Computed values

Q: What does r2SCAN on HSE06 geometries give for antisite nitrogen on the silicon sublattice (NSi) in beta-Si3N4 in P63/m (charge 0, spin 1/2, about C1 symmetry, nucleus: N with 2 Si at 1.64 Å, 2.31 Å from the atom with the most spin)?
A: The quadrupolar coupling constant CQ for nitrogen-14 is -1.48 MHz and the spin density integrated over the atom's Voronoi cell is 0.192 electrons.

Task: estimate the r2SCAN on HSE06 geometries result for a nitrogen vacancy (VN) in GaN (charge +2, spin 1/2, about C3v symmetry, nucleus: N with 4 Ga at 1.88 to 2.00 Å, 3.3 Å from the atom with the most spin, mean of 3 alike) (remark: this charge is never the stable one).
Answer: quadrupolar coupling constant CQ for nitrogen-14 0.65 MHz and spin density integrated over the atom's Voronoi cell 0.022 electrons